## KNbO3 perovskite, epitaxial (001) film, 0% in-plane biaxial strain, R3m symmetry, axes a_pc ≤ b_pc
DFT-PBEsol results
remark: not checked against measurements
average Nb polar off-centering along a: 0.103 Å
site-averaged Nb polar displacement δ_b: 0.103 Å
average Nb polar off-centering along c: 0.103 Å